Calculated properties

[HSE06 (partly with r2SCAN force constants) + T-matrix and Boltzmann transport] zinc-blende gallium arsenide in F-43m, arsenic-site germanium (Ge_As), charge -1, no free-carrier scattering, 1e20 defects/cm³ (remark: the same calculation in r2SCAN missed its lab check on dopants that give free carriers; the change in the bonds probably reaches beyond the atoms calculated): lattice thermal conductivity κ_L at 300 K in the mass-only approximation for defect scattering = 46.2 W m⁻¹ K⁻¹
[r2SCAN + Boltzmann transport with a constant mean free path] NiGe2 in Cmce, r2SCAN structure, axes c < b < a (remark: this method missed its lab check; the bands' parts of the mean Hall coefficient nearly cancel, so unequal scattering could change even its sign): apparent carrier concentration from the magnitude of the mean Hall coefficient at 295 K = 13.4 ×10²² cm⁻³, μ_H(295 K) per nm of mean free path = 0.373 cm²/(V s)
[LDA on PBEsol geometries] tetragonal pentatungsten trisilicide in I4/mcm, Si randomly substituted for W, 6.2 per 100 lattice sites, or 10% of the W sites: DOS at E_F = 0.52 states/(eV atom)
[rev-vdW-DF2] the reaction COH* → OH* + C* on Al/Sc-terminated Al3Sc(111) (remark: not checked against measurements; an adsorbed atom has sunk below the surface): reaction energy at infinite separation of the adsorbed species = -2.33 eV
[HSE06] vanadium on Pt's site in free-standing monolayer 1T-PtSe2 (remark: such sites, shapes and spins missed their lab check): nearest-neighbour V–Se distance in charge state -1 = 2.58 Å, Bader charge of V for the defect in charge state -1 = 1.47 e
[r²SCAN] cubic gallium antimonide in F-43m, antiphase boundary with (110) as its boundary plane, under 3% compressive strain along the plane's normal, counting the work against that constant stress: expansion normal to the fault plane = 0.017 Å
[ωB97M-V/SMD//B3LYP-D4] Si-Si scission by F⁻(aq) (Si model cluster: SiH2F-SiH3), 3 further explicit waters, etchant at 1 mol/L, associative path (remark: this method missed its lab check): G(reactant complex) − G(separated reactants) at 25 °C = 24.8 kJ mol⁻¹, ΔG for forming the first intermediate, an adduct, from the separate reactants at 25 °C = -2.3 kJ mol⁻¹, Gibbs energy change from the separated reactants to transition state 2 (Si–Si bond scission) at 25 °C = 54.3 kJ mol⁻¹, Gibbs free energy of the second intermediate (bond cleaved, new group on the central atom) relative to the separated reactants at 25 °C = 46.6 kJ mol⁻¹, G_rel of intermediate 3 (bond cleaved, new substituent on the central atom, 25 °C, zero at isolated reactants) = 43.1 kJ mol⁻¹, Gibbs energy ΔG of the 2-fold H-transfer transition state TS4 referenced to the separate reactants at 25 °C = 48.4 kJ mol⁻¹
[CCSD(T)-corrected RPA+rSE//r2SCAN+rVV10] HNMe2 adsorbed on α-quartz SiO2(0001) with 9.7 geminal silanols per nm², coverage 0.70 per nm², intact (remark: this method missed its lab check): electronic adsorption energy ΔE_ads, exothermic negative = -0.68 eV
[transition-state theory on r2SCAN+rVV10] clean TiN (100) facet, reaction [C5H4N]* + Ru(PhEt)(Et-chd) → [C5H4N]Ru(PhEt)* + Et-chd (Ru(PhEt)(Et-chd) = (1-ethyl-1,4-cyclohexadiene)(ethylbenzene)ruthenium) at a full inhibitor layer of pyridine (bound by pyridine → C5H4N* + ½ H2; 4.5 per nm²), less one molecule per cell,, 1.78 nm² cell, gas at 10 Pa (remark: not checked against measurements; from a constrained structure, not a true saddle; its electronic state is in doubt; with estimated vibrations): log10 of the first-order pre-exponential factor for reaction of the adsorbed species in s⁻¹ at 250 °C = 13.9, log k (base 10, k in s⁻¹) for the surface reaction from the adsorbed state at 250 °C = -36.6
[optB88-vdW//rev-vdW-DF2] SiBr2N(CH3)2 adsorbed on Si-terminated TiSi(210) (axes b < c < a) (remark: the same calculation in rev-vdW-DF2 missed its lab check; some starts fell apart, so it may be short-lived): E_form relative to CH4, NH3, SiH4, HBr and H2 gases = -2.21 eV
[PBEsol ΔSCF on r2SCAN+rVV10 geometries] bare Rh(111), N atom (in C2H6N; bonded to 2 C, and to 2 Rh of the surface) of reacted Sn(NMe2)4 (split into C6H18N3Sn (on Rh) and C2H6N (on Rh)), coverage 1.01 per nm² (remark: not checked against measurements; other products may be lower): work-function-corrected N 1s binding energy shift (adsorbate-free surface Φ added) from N bonded to 2 C and Sn in tetrakis(dimethylamido)tin(IV) vapour = 0.41 eV
[scalar-relativistic r2SCAN] neutral Cd atom interacting with a neutral Bi atom in vacuum, lowest electronic state found, head-on collision, by centre-of-mass energy (remark: not checked against measurements; lacks spin-orbit coupling, which matters here): minimum approach distance at an energy of 1 eV = 2.348 Å, minimum approach distance at an energy of 3 eV = 2.109 Å, minimum approach distance at an energy of 10 eV = 1.836 Å, minimum approach distance at an energy of 30 eV = 1.574 Å, minimum approach distance at an energy of 100 eV = 1.289 Å
[binary-encounter-Bethe (BEB) theory on Hartree-Fock orbitals with an ωB97M-V threshold] gaseous CH2SiH3, name: silylmethyl radical (remark: not checked against measurements): electron-impact total ionization cross section (TICS) at 70 eV = 6.98 Å², electron-impact total ionization cross section (TICS) at 100 eV = 6.60 Å², electron-impact total ionization cross section (TICS) at 200 eV = 5.00 Å², electron-impact total ionization cross section (TICS) at 500 eV = 2.82 Å², electron-impact total ionization cross section (TICS) at 1000 eV = 1.68 Å²
[r2SCAN-D4/SMD//B3LYP-D4 with no outer waters] Sb(OH)3 + NH3 = Sb(NH3)(OH)3 (aqueous) (remark: not checked against measurements, and ωB97M-V/SMD's mean absolute error on binding constants is 8.1 log units): log10(K_eq) at T = 25 °C = -1.4
[one-shot HSE06 on r2SCAN+rVV10 orbitals and geometries] a free-standing (011) film of 8 cation layers cut from monoclinic (P21/c) ZrO2, 1×2 cell, bare (remark: not checked against measurements; the k-mesh can miss a band edge): electron affinity E_vac − E_C (bulk E_C, avg. of both faces) = 1.71 eV
[ωB97X-D3(BJ)] gas-phase oxidative addition Pt(acac)2 + H2 → PtH2(acac)2, acac: acetylacetonate: first reactant's Hirshfeld charge on platinum = 0.34 e, reacting H–H bond distance in reactant 2 = 0.76 Å, H–H Mayer BO (reacting bond of reactant 2) = 1.00
[DD-r2SCAN] diamond cubic silicon, tantalum interstitial (Ta_i), in its lowest form at each charge (remark: the spin is unsure): algebraically smallest eigenvalue of P_ij, the elastic dipole tensor, in the +1 charge state with E_F at the valence-band edge (positive if the crystal expands) = 5.4 eV, middle eigenvalue of the elastic dipole tensor, charge state +1, E_F at the valence band maximum (positive for lattice expansion) = 5.4 eV, largest elastic dipole eigenvalue at charge +1, Fermi energy at the valence-band maximum (positive if the lattice expands) = 5.7 eV
[r2SCAN on HSE06 geometries] alpha-Al2O3 in R-3c, C on O's site, charge +1, spin 1/2, about C1 symmetry, nucleus: Al with 5 O at 1.87 to 2.02 Å and 1 C at 1.94 Å, 1.94 Å from the atom with the most spin (remark: this charge is never the stable one; the isotropic part lacks core polarization): isotropic hyperfine parameter a for ²⁷Al = -39.4 MHz, ²⁷Al anisotropic hyperfine constant b (A∥ = a + 2b) = 0.50 MHz
[r2SCAN ΔSCF] a-InGaO (In:Ga = 1:2), Ga atom (neighbours O at 1.84, 1.85 and 1.87 Å; H at 1.56 Å; nearest metal Ga at 2.96 Å; 1.56 Å from the defect) at an O vacancy holding two H (charge 0; as two H on metals; the missing O was bonded to 4 Ga; nearest metals Ga at 1.6 Å, Ga at 2.1 Å, Ga at 2.3 Å, Ga at 2.3 Å and Ga at 3.2 Å) (remark: not checked against measurements; a learned potential made the glass): E_B(Ga 2p) − ⟨E_B(Ga 2p, defect-free film)⟩ = -0.14 eV
[PBEsol + Boltzmann transport with electron-phonon scattering] B2 MgAu (remark: the same calculation in r2SCAN missed its lab check): electron-phonon resistivity ρ_e-ph at T = 295 K = 5.58 uOhm cm, phonon-limited electron mean free path at 295 K, calculated as ρλ divided by the phonon-limited resistivity = 15.6 nm
[B2GP-PLYP-D3(BJ)//ωB97X-D3(BJ)] gas-phase dissociative ionization e⁻ + GeMe3(StBu) → GeMe3⁺ + StBu + 2 e⁻ (remark: not checked against measurements): reaction threshold energy from thermochemistry at 0 K = 9.67 eV
[HSE06] zinc-blende SiGe in F-43m, silicon monovacancy next to a hydrogen interstitial (V_Si–H_i), an ordered alloy, charge 0, spin 1/2, about Cs symmetry, nucleus: Si with 4 Ge at 2.40 Å, 6.05 Å from the atom with the most spin: N↑ − N↓ in the atom's Voronoi cell = 0.017 electrons, s-projected spin magnetization within the atom's PAW sphere = 0.001 electrons, integrated p spin density inside the atomic PAW sphere = 0.006 electrons
[harmonic transition-state theory on optB88-vdW//rev-vdW-DF2] the reaction cyclo[CH(O)CHCHCHCH]* + O* → cyclo[CCHCH(O)CHCH]* + OH* on W(110) (remark: the same calculation in rev-vdW-DF2 missed its lab check on barriers): lg(k_f/s⁻¹) at 200 °C, site-normalised, unit coverages = -3.6, lg(k_f/s⁻¹) at 300 °C, site-normalised, unit coverages = -0.7, lg(k_f/s⁻¹) at 400 °C, site-normalised, unit coverages = 1.4, base-10 logarithm of the per-site reverse rate constant in s⁻¹ at 300 °C and unit coverages = 8.7
[PBEsol + a Boltzmann size-effect model] B19 MoRh, (001) top surface, current along [010], single crystal with fully diffuse surfaces (remark: not checked against measurements; its bulk resistivity comes from a calculation that missed its lab check; the lattice has imaginary phonons at 295 K in one or more functionals): 295 K resistivity of a 5 nm-thick film = 13.1 uOhm cm, 295 K resistivity of a 10 nm-thick film = 11.5 uOhm cm, 295 K resistivity of a 20 nm-thick film = 10.6 uOhm cm
[harmonic transition-state theory on r2SCAN+rVV10//rev-vdW-DF2] CH3C(CH)NC* → CH3CCH* + CN* on Ni/Si-terminated NiSi(111) (remark: the same calculation in rev-vdW-DF2 missed its lab check on barriers; the surface itself rearranges): log10(k_f/s⁻¹) at 200 °C = 5.0, log10(k_f/s⁻¹) at 300 °C = 6.5, log10(k_f/s⁻¹) at 400 °C = 7.6
[PBEsol (partly with r2SCAN force constants) + T-matrix and Boltzmann transport] 4H-silicon carbide in P63mc, silicon-site molybdenum (Mo_Si), 4H polytype, quasi-cubic (k) Si site, charge +2, no free-carrier scattering, averaged over directions (remark: the same calculation in r2SCAN missed its lab check on dopants that give free carriers; the defect's scattering is probably a little low; from a small supercell, whose images affect the defect strongly): number density of defects degrading the 300 K lattice thermal conductivity by 10% = 1.6e+18 cm⁻³, number density of defects degrading the 300 K lattice thermal conductivity by 50% = 4e+19 cm⁻³
[a mean-field microkinetic model on rev-vdW-DF2 (worse than guessing on published processes)] thermally driven ALD of molybdenum on Mo(110) with [MoCp(η3-C3H5)(CO)2] in the first half-cycle and CH3OH in the second, doses: 10 Pa for 2 s then 100 Pa for 10 s, with 5 s purges (remark: this model missed its lab check; the precursor already loosens a ligand as it lands; the model has no sink for the precursor's carbon, so any that stays limits growth; no growth of Mo, with solid C favoured; that may be false, as this functional puts deposition too far uphill): net Mo loading per cycle at T = 100 °C = 0.00 atoms/nm², net Mo loading per cycle at T = 200 °C = 0.00 atoms/nm², net Mo loading per cycle at T = 300 °C = 0.00 atoms/nm², net Mo loading per cycle at T = 400 °C = 0.00 atoms/nm²
[r²SCAN] cubic copper in Fm-3m, substitutional-interstitial Ru-O pair (Ru on the Cu site), 108-site supercell: Ru–O separation in the most stable configuration found = 2.00 Å
[LAK on r2SCAN geometries] amorphous In-Ga oxide (In:Ga = 3:1), In atom (bonded to 6 O; 3.85 Å from the defect) at an O vacancy holding one H (charge -1; as H on metal; the missing O was bonded to 4 In; nearest metals Ga at 1.6 Å, In at 2.2 Å, In at 2.3 Å, In at 2.6 Å and In at 3.7 Å) (remark: such values missed their lab check, which had only other elements; a learned potential made the glass; it may ionize in a larger cell; metals trap two of the electrons, and in HSE06 such forms are almost never as stable as charge +1): ¹¹⁵In quadrupolar coupling constant C_Q = -209 MHz
[r²SCAN] Re substituting for Ta in amorphous Ta36Si14N50, mean over sites (remark: not checked against measurements; a learned potential made the glass; only 1 site gave a value): substitutional formation energy referenced to bulk Re and bulk Ta = 1.12 eV
[r2SCAN + transition-state theory] interstitial H in amorphous In-Ga-Zn oxide (In:Ga:Zn = 1:2:1), 171-atom sample no. 8 (remark: a learned potential made the glass; the activation energy is too high, to judge by measurements): log₁₀(D / cm² s⁻¹) in charge state +1 at 100 °C = -22.4, log₁₀(D / cm² s⁻¹) in charge state +1 at 200 °C = -17.9, log₁₀(D / cm² s⁻¹) in charge state +1 at 300 °C = -14.9, log₁₀(D / cm² s⁻¹) in charge state +1 at 400 °C = -12.8
[LAK + defect scattering theory] tetragonal Ru2Al3 in I4/mmm, aluminum-site tungsten (W_Al), the 2a Al site (remark: not checked against measurements): average residual resistivity per at.% over crystal directions, dilute limit = 41.8 μΩ cm per at.%